Computed values

ScCuBaTe2Se (Cmcm, no. 63), F-on-Te substitution (FTe)
functional: r2SCAN+rVV10 with HSE06 band edges
(+/0) charge transition level above the VBM: 1.00 eV
(+/0) charge transition level below the CBM: 0.02 eV

CdMgTe2 (P3m1, no. 156), Cd self-interstitial (Cd_i)
functional: r2SCAN+rVV10 with HSE06 band edges
remark: further charges may be stable
(2+/+) charge transition level above the VBM: 0.93 eV
(2+/+) charge transition level below the CBM: 1.29 eV
(+/0) charge transition level above the VBM: 1.28 eV
(+/0) charge transition level below the CBM: 0.94 eV

ThRhSi3 (I4mm), (101) surface, ending in half a plane of Th over Si
functional: r²SCAN
mean surface excess energy per unit area: 1.58 J m-2
average of the principal surface stresses (mean of both faces, tension positive): 1.4 N/m

Ti3GeC (Cmcm, no. 63), (010) face, a half-occupied layer of Ge termination above 2 Ti
functional: r²SCAN
outward relaxation of surface Ge atoms relative to the slab center: -0.18 angstrom

Nb3Te4 (P6_3/m, no. 176), neutral Nb vacancy (VNb), under niobium-rich conditions
functional: r2SCAN+rVV10
unrelaxed formation energy E_f: 1.83 eV
net magnetic moment change Δμ: 0.0 Bohr magnetons

calcium scandium germanate garnet, neutral Ge vacancy (VGe), under germanium-rich conditions
functional: r²SCAN
formation energy E_f: 10.17 eV

K2ZnSb(SH)S3 (P-1), F on S's site, site 2i at 0.22 0.61 0.95, in equilibrium with the phases into which the crystal would decompose
functional: r2SCAN with HSE06 band edges
ΔEf(q = +1) with the Fermi energy at the VBM: -0.23 eV
ΔEf(q = -1) with the Fermi energy at the VBM: 3.88 eV

double perovskite In2MnNiO6, (010) face, O termination above O and InO
functional: r2SCAN+U
on-site magnetic moment μ of the outermost Ni atoms: 1.63 Bohr magnetons
on-site magnetic moment μ of the outermost Mn atoms: 2.63 Bohr magnetons

chalcopyrite CuGaSe2 (I-42d), Tm on Cu's site
functional: r2SCAN with HSE06 band edges
remark: further charges may be stable; 4f levels left out
(2+/+) charge transition level above the VBM: 1.31 eV
(2+/+) charge transition level below the CBM: 0.04 eV
(+/0) charge transition level above the VBM: 1.32 eV
(+/0) charge transition level below the CBM: 0.03 eV

ZrHfN2 (P6_3/mmc, no. 194), (10-10) face, Zr (out of ZrN2) termination above 2 N (out of ZrN2) and 2 Hf
functional: r²SCAN
E_surf: 2.19 J m-2

Sr3BN3 (P4/mmm, no. 123), Li-on-Sr substitution (LiSr), Wyckoff position 2h (0.5, 0.5, 0.29)
functional: r2SCAN with HSE06 band edges
remark: further charges may be stable
unpaired electron count at charge 0: 1
unpaired electron count at charge -1: 0.00

W3ZrFr2O12 (C2, no. 5), Nb-on-W substitution (NbW), Wyck. 2b, frac. coords. 0 0.48 0.5
functional: r2SCAN with HSE06 band edges
unpaired electron count at charge +3: 0.00
unpaired electron count at charge +2: 1
unpaired electron count at charge +1: 0.00
unpaired electron count at charge -1: 0.00

calcium tungstate (I4_1/a, no. 88), Ca-on-W antisite defect (CaW)
functional: DD-RSH-CAM
remark: further charges may be stable
(4+/2+) charge transition level above the VBM: 2.07 eV
(4+/2+) charge transition level below the CBM: 5.27 eV
(2+/+) charge transition level above the VBM: 2.49 eV
(2+/+) charge transition level below the CBM: 4.85 eV
(+/0) charge transition level above the VBM: 2.95 eV
(+/0) charge transition level below the CBM: 4.39 eV

C32H22F10N2O6 (P-1)
functional: r2SCAN+rVV10 with HSE06 band edges
Fermi-level limit for hole doping measured upward from the top of the valence band: 0.95 eV
n-type pinning energy below the conduction band minimum: 1.11 eV

RhLaS3 (Pnma, no. 62), (101) face, S termination above La
functional: r²SCAN
outward relaxation of surface S atoms relative to the slab center: -0.07 angstrom

α-Al2O3 (R-3c), Si on Al's site next to a vacancy of Al
functional: HSE06
remark: Si_Al–v_Al(-4) may not be converged; Si_Al–v_Al can rearrange into a lower defect; shallow levels aren't counted
minimum stable charge: -4 e

Mn6N (C2/m, no. 12), (010) face, 2 Mn termination above 2 Mn
functional: r²SCAN
work function φ: 3.58 eV

Y4Al2O9 (P21/c), (011) surface, ending in half a plane of O over half a plane of O and Al
functional: r²SCAN
E_surf: 1.37 J m-2

Zr0.5Sc0.5Ge2 (Cmcm, no. 63), statistically disordered mixed crystal
functional: r²SCAN
average Zr–Ge nearest-neighbor distance: 2.90 angstrom
average Sc–Ge nearest-neighbor distance: 2.90 angstrom

ZnMgSe2 (P-4m2, no. 115), Mg vacancy (VMg)
functional: r2SCAN+rVV10 with HSE06 band edges
remark: further charges may be stable
unpaired electron count at charge +3: 1
unpaired electron count at charge +2: 0.00
unpaired electron count at charge -1: 1
unpaired electron count at charge -2: 0.00

Cu2Hg0.75Fe0.25SiS4 (Pmn21), random alloy
functional: r²SCAN
formation enthalpy: -0.51 eV/atom

Ca3VN3 (Cmcm), S on N's site, site 8g at 0.19 0.62 0.25
functional: r2SCAN with HSE06 band edges
spectral width of the emission at T = 300 K (h⁺ capture, initial q = 0): 0.39 eV

RuSbS (P21/c), P on S's site, in the growth that favours it most
functional: r2SCAN with HSE06 band edges
formation energy for EF in the middle of the band gap: 0.22 eV

Zr2Sn (Pnma), (210) surface, ending in Sn over 2 Zr
functional: r²SCAN
E_surf: 1.50 J m-2